Pd3Pt5Au4 (001) in P-1 (slab: large) was studied in r²SCAN, where its r²SCAN adsorption energy of O equals 2.68 eV, its *OOH adsorption energy ΔE from r2SCAN equals 4.20 eV and its r²SCAN adsorption energy difference ΔE_O − ΔE_OOH equals -1.52 eV.

Ti2Ru8AlSi5 in P4/mmm (slab: large) was studied in r²SCAN, where its r²SCAN adsorption energy of O equals -1.07 eV and its difference in adsorption energies (C minus O) at the r²SCAN level equals 3.16 eV.

Within r²SCAN, CoNi3Pt2 (0001) in P-3m1 (slab: large) is found to have a r²SCAN adsorption energy of O of -0.47 eV.

hexagonal close-packed Ru (0001) was studied in r²SCAN, where its r²SCAN adsorption energy of O equals -0.60 eV, its r²SCAN adsorption energy of C equals 1.33 eV and its difference in adsorption energies (C minus O) at the r²SCAN level equals 1.93 eV.

The (10-1) surface of NiAlO2 in C2/m was studied in r²SCAN, where its r²SCAN adsorption energy of O equals 1.55 eV.

TaMn2Co3Sb3 (010) in Imm2 (slab: large) was studied in r²SCAN, where its r²SCAN adsorption energy of O equals -0.82 eV.

Sc3FeCo8 (0001) in R3m was studied in r²SCAN, where its r²SCAN adsorption energy of O equals -1.82 eV.

Within r²SCAN, NiFe2AsTe2 (001) in Cmcm (slab: large) is found to have a r²SCAN adsorption energy of O of 1.46 eV, a *OH adsorption energy ΔE from r2SCAN of 1.06 eV and a r²SCAN adsorption energy difference ΔE_O − ΔE_OH of 0.40 eV.

Within r²SCAN, Co3Ir (0001) in P63/mmc (slab: large) is found to have a r²SCAN adsorption energy of O of -0.13 eV.

Within r²SCAN, Pd5Au4Sn (151) in Cmmm (slab: large) is found to have a r²SCAN adsorption energy of O of 1.51 eV, a *OOH adsorption energy ΔE from r2SCAN of 3.89 eV and a r²SCAN adsorption energy difference ΔE_O − ΔE_OOH of -2.39 eV.